Calculated properties

We ran optB88-vdW on YPt$_2$Al (R-3m) and found that its calculated band gap is 0.00 eV.